formula  system  method  remark  reaction energy (from the separated reactants to the product) [eV]
pristine monoclinic ZrO2(001)  etch step *ZrBr2 + HBr(g) → *ZrBr2-Br + H (on 1 O), where Br is shared with Zr (HBr splitting its H-Br bond; once the site has reacted with 2 HBr), 1.07 nm² cell  HSE06-D3(BJ)//r2SCAN+rVV10  not checked against measurements; other bonds change too; the product isn't quite the equation's; the surface is metastable, as it has a lower form  0.55